Computed values

| Crystal | Space group | System | Method | Atomic volume [Å3/atom] |
|---|---|---|---|---|
| KLaHfTiO6 | Pmm2 | 2 + 2 superlattice | optB88-vdW | 13.1 |
| ordered PdSi0.5Ge0.5 | Pmc21 | (3,3) superlattice | PET-OMAD-S (machine-learned potential) | 15.2 |